Computed values

When Mg2GaPN4 (space group Pmn21) is calculated with r²SCAN, the mean electronic relative permittivity is 4.359 and the long-wavelength refractive index (mean over directions) is 2.088. When BiLaO2Te (space group I4mm) is calculated with GGA-PBEsol (remark: doubtful: two programs disagree under PBEsol), the mean electronic relative permittivity is 10.82 and the long-wavelength refractive index (mean over directions) is 3.290.